Computed values

Co (Fm-3m), (001) surface, 8.7 Å film / RPBE (remark: doubtful: it includes the strain energy of another functional's geometry) / surface energy σ 3.0 J/m²; vs experiment: Co (Fm-3m): mean surface energy 2.282 J/m² (high temperature, near melting point)
ordered Mg0.5Zn0.5Se (R3m), (11-20) surface plane, 6.1 Å film / DFT (LDA) / surface energy σ 0.6 J/m²
Sr2Ca2Bi2O (Imm2), (100) surface plane, 12.0 Å film / PBE+D3 (remark: doubtful: it includes the strain energy of another functional's geometry) / surface energy σ 1.0 J/m²
Al (Fm-3m), (001) surface, 14.1 Å film / MEAM (force field) / surface energy σ 0.8 J/m²; vs experiment: Al (fcc, Fm-3m): mean surface energy 1.14 J/m²
ordered RuP0.5As0.5 (Pmc21), (010) surface plane, 19.4 Å film / DFT-PBE / surface energy σ 1.9 J/m²
NbW (Cmme), (010) surface plane, 6.9 Å film / MACE-MPA-0 (machine-learned potential) / surface energy σ 2.7 J/m²
rutile HfO2, (100) surface plane, 4.9 Å film / DFT-PBE / surface energy σ 1.2 J/m²
Ag2NiSn (Pmn21), (100) surface plane, 9.1 Å film / DFT (r2SCAN) / surface energy σ 0.8 J/m²
CoPtGeSi (Pmc21), (010) surface plane, 6.0 Å film / optB88-vdW (remark: doubtful: it includes the strain energy of another functional's geometry) / surface energy σ 1.9 J/m²
Zr2Ag (I4/mmm), (001) surface plane, 12.1 Å film / EAM (force field) / surface energy σ 2.0 J/m²
HfTa2Nb2C5 (Imm2), (010) surface plane, 4.5 Å film / DFT-PBEsol / surface energy σ 2.0 J/m²
Ca3Hg2 (P4/mbm), (100) surface plane, 4.2 Å film / DFT-PBEsol / surface energy σ 0.8 J/m²